Crystal, Case, Theory, Remark, Host-band free-carrier density normalised to the dopant density
"zinc-blende SiC (3C, F-43m) with 3.12% O substitution on the Si sublattice (1.5×10²¹ dopants/cm³)", "periodically arranged neutral dopants, cell fixed to the undoped r2SCAN one, site point group mm2, spin-orbit interaction omitted", LAK on r2SCAN geometries, not checked against measurements; one dopant per cell can't show mixed charge states, 0.00
2H-stacked MoSe2 (P63/mmc) in which ruthenium substitutes for 4.17% of the molybdenum atoms (impurity density 6.7×10²⁰ cm⁻³), "bulk layered host, neutral dopants in periodic supercell geometry, lattice held at undoped r2SCAN+rVV10 values, site sym. mm2, w/o SOC", r2SCAN on r2SCAN+rVV10 geometries, "not checked against measurements; another form is close in energy, and other methods may prefer it; one dopant per cell can't show mixed charge states", 0.00